MnP-type IrSi in Pnma, (110) surface, 5.6 Å film; PBEsol; E$_{surf}$ 2.39 J m-2
(010) SmSeO$_{3}$Cl surface in Pnma, 3.6 Å thin film; HISS; calculated bandgap 4.49 eV
In$_{3}$GaSe$_{3}$S in Pmc2$_{1}$, atomically thin sheet, 2L; r2SCAN+D3(BJ); cleavage energy 0.27 J m-2
CsMoTeO$_{6}$ in P312; PBEsol; C33 36.07 GPa; C44 10.06 GPa; VRH Poisson's ratio 0.318; polycrystalline longitudinal elastic wave velocity v$_{l}$ 4.008 km s⁻¹; aggregate shear-wave velocity V$_{S}$ 2.072 km s⁻¹; θ$_{D}$ from elastic constants 263.4 K